DFT results

Formula & Symmetry & System & Theory & Defect formation energy [eV] \\
\hline
TiSn3NbS10 & P3m1 & neutral S vacancy (site 7 of 10), 45-atom cell, from the pure elements & rVV10 & 1.86 \\